First-principles data

Bi6SeS5Te3 (Cm) by PBEsol0 (remark: doubtful: it includes the strain energy of another functional's geometry) → energy of mixing from Bi2Se2Te and Bi2S2Te in the R-3m structure 0.334 meV/atom
Bi6Se2S4Te3 (Cm, no. 8) by GAM (remark: doubtful: it includes the strain energy of another functional's geometry) → energy of mixing from Bi2Se2Te and Bi2S2Te in the R-3m structure 0.132 meV/atom